formula & case & method & shortest Zr-O bond distance [Å] & longest Zr–O bond [Å] & Zr–F bond length to the adsorbate [Å] \\
\hline
bare m-ZrO2(-111) surface & surface Zr atom (bonded to 6 O, and to F of the adsorbate; 1.2 Å below the adsorbate-free surface's top heavy atom) beside intact adsorbed SF6, adsorbate coverage of 0.75 per nm² & r²SCAN+rVV10 & 2.02 & 2.25 & 2.68 \\